With r2SCAN on r2SCAN+rVV10 geometries, we obtain for a free-standing (001) film of 6 cation layers cut from anatase (I41/amd) TiO2 (2×2 cell, with 3 × (O replaced by 2 F) on each face per 57 Å² cell) (remark: not checked against measurements) a surface energy (mean of both faces, relative to the crystal and free HF and H2O at 0 K) of -0.47 J/m², an energy change from the bare film (per O replaced by 2 F, taking up HF and giving off H2O, negative if favorable) of -1.952 eV and a magnitude of the difference between its faces' vacuum levels of 0.00 eV.
With ωB97M-V/SMD//B3LYP-D4 with no outer waters, we obtain for Hf(C5H7O2)(OH)(H2O)4²⁺ (aq) (pentagonal bipyramidal, singlet, ligand bound by 2 carbonyl O; ligand, in any protonation state: acetylacetonate) an intrinsic atomic orbital charge on Hf of 1.76 e, an intrinsic atomic orbital charge on the acetylacetonate ligand of -0.28 e, a mean intrinsic atomic orbital charge per water ligand of 0.22 e, an intrinsic atomic orbital charge on the hydroxide ligand of -0.34 e and an intrinsic atomic orbital charge on the most positive H of 0.451 e.
Calculations on the reaction MoO2(acac)2* → MoO(acac)2* + O* on Mo(321) (acac: acetylacetonate) with harmonic transition-state theory on r2SCAN+rVV10//rev-vdW-DF2 (remark: the same calculation in rev-vdW-DF2 missed its lab check on barriers; the barrier may be far too high, as the path may not begin at the reactant's lowest pose) yield a log10 of the forward rate constant in s⁻¹ (200 °C) of -4.6, a log10 of the forward rate constant in s⁻¹ (300 °C) of -1.5, a log10 of the forward rate constant in s⁻¹ (400 °C) of 0.6, a log10 of the backward rate constant in s⁻¹ (300 °C, per site at unit coverages) of -18.0 and a log10 of the reaction probability per collision from the gas (300 °C) of 0.0.
Calculations on SiCl3CH2CHCH2(ads) → CH2CHCH2(ads) + SiCl3(ads) on IrSi(011) with Si termination, axes b < a < c with rev-vdW-DF2 (remark: this method missed its lab check) yield an activation barrier from the adsorbed reactant of 1.37 eV and an energy of the transition state relative to the gas-phase reactant of 0.07 eV.
Calculations on interstitial C at the coincidence interface of tetragonal MoSi2(110) with Ti(0001) (A = 0.71 nm² per solute, coincidence lattice of 4:9 surface meshes, azimuthal rotation 0.1°, Ti strained by 2.8% and 2.5%) with r2SCAN (remark: this method missed its lab check; an idealized interface, with no sites tried inside the Ti; the conductor would break within itself first) yield a Rice-Wang change in the work of separation per solute atom (negative if embrittling) (solute on the Ti fracture surface) of 0.04 eV and a change in the work of separation per area (solute on the Ti fracture surface) of 0.01 J/m².
Calculations on the reaction Ga* + F* + Sn(acac)2(g) → Ga(acac)* + SnF(acac)(g) at a top Ga atom (originally bonded to 5 F) on a-GaF3 (periodic surface cell, 1.39 nm² in area) with RPBE//r2SCAN+rVV10 (remark: not checked against measurements; one site of one small amorphous model) yield a reaction energy of the ligand's uptake of -0.86 eV.
Calculations on a Zn atom (bonded to 4 O; 2.93 Å from the defect) at interstitial H (charge +1; as a hydroxyl; nearest metals Zn at 2.3 Å, Zn at 2.4 Å, Zn at 2.5 Å, Zn at 2.7 Å and Zn at 2.7 Å) in amorphous Ga-Zn oxide (Ga:Zn = 1:5) with LAK on r2SCAN geometries (remark: such values missed their lab check; a learned potential made the glass; includes a lasting rearrangement of the glass) yield a quadrupole coupling C_Q of ⁶⁷Zn of 20.3 MHz.
Calculations on an O atom (bonded to 2 In and 2 Ga at 1.86 to 2.33 Å) in underdense amorphous InGaZnO4 of density 5.24 g/cm³ (quenched, defect-free, sample ID 1) with r2SCAN with semicore states (remark: such values missed their lab check; a learned potential made the glass) yield a quadrupole coupling C_Q of ¹⁷O of -4.02 MHz.
Calculations on a single Cu adatom on one layer of pseudomorphic Rh on Cu(111) with transition-state theory on RPBE with PBEsol's prefactor (remark: not checked against measurements; the program warned about an electronic state; the added element's arrangement is assumed) yield a rate per path of hopping in the easiest direction (25 °C) of 9.6e+10 s⁻¹.
Calculations on a freestanding Hf0.5Zr0.5O2 membrane with (111) faces and 8 cation layers, derived from the polar oIII polymorph (Pca2_1) (polarization along c, alternating Hf and Zr planes, 4 O per 45 Å² cell on each surface replaced by 2 F each) with r2SCAN on r2SCAN+rVV10 geometries (remark: not checked against measurements) yield an energy of the crystal that it was cut from relative to the bulk monoclinic (P21/c) phase of 54.6 meV per cation and a vacuum level at the polarization's positive face minus that at its negative face of -2.82 eV.
Calculations on a C atom (in C9H17N2O3Zr; bonded to H, 2 C and Zr; one of 5 alike) of the adsorbed product of the step O-Zr(C5H5)(NMe2)2* + O3 → O-Zr(C5H5)(NMe2)(NMeCH2-OOOH)* (earlier: ZrCp(NMe2)3 binds at O-H and loses NMe2 as HNMe2) on α-cristobalite SiO2(101) with 4.9 single silanols per nm² (coverage 0.61 per nm²) with r2SCAN ΔSCF on r2SCAN+rVV10 geometries (remark: its lab check passed, but had no case like this; the product may have lower forms) yield a core-level C 1s binding energy (from the vacuum level of the adsorbate-free surface, calibrated to one measured line) of 290.47 eV.
Calculations on oxygen vacancy in amorphous Ga–Zn–O (Ga:Zn = 2:1) (sample mean, E_F at the conduction-band edge, referenced to ½O2) with DD-PBE0 (remark: a learned potential made the glass; not checked against measurements) yield a formation energy at the most stable site (charge +2) of 4.53 eV and a formation energy at the most stable site (charge 0) of 2.90 eV.
With r2SCAN, we obtain for an extra O atom in amorphous Ru72B28 (in one cell, at the highest saddle of the easiest endless path, with nearby atoms B 1.41, Ru 2.00, Ru 2.13, Ru 2.33, Ru 2.45 Å away, without zero-point energy) (remark: not checked against measurements; for H in metallic glasses such barriers are mostly above the measured ones; a learned potential made the glass) an activation energy of permeation (per atom, from triplet O2 gas) of 1.00 eV and an activation energy of diffusion of 1.66 eV.
Calculations on a C atom (in C10H9Ru; bonded to H, 2 C and Ru; one of 7 alike) of reacted RuCp2 (split into C10H9Ru (on Ru) and H (on Ru)) on pristine ruthenium (0001) substrate (adsorbed at an areal density of 0.99/nm²) with r2SCAN+rVV10 (remark: other products may be lower) yield a bond length C-H of 1.08 Å, a shortest bond length C-C of 1.42 Å, a longest bond length C-C of 1.45 Å, a bond length C-Ru of 2.24 Å and a height above the adsorbate-free surface's top heavy atom of 2.7 Å.
Calculations on an O atom (bonded to 4 In at 2.17 to 2.29 Å) in amorphous InZnO_x (In/Zn = 5/1) (quenched, defect-free, sample ID 2) with HSE06 on r2SCAN geometries (remark: such values missed their lab check; a learned potential made the glass) yield a quadrupole coupling C_Q of ¹⁷O of 2.84 MHz.
Calculations on Hf0.5Zr0.5O2:Ti (6.25 cat%) in the monoclinic P21/c phase (Hf15Zr15Ti2O64 SQS supercell, one configuration, matched to the polar phase's (111) plane at +2% biaxial strain, own lowest-energy orientation) with r2SCAN+rVV10 yield an effective coordination number of O of 3.4 and a mean bond length of O of 2.120 Å.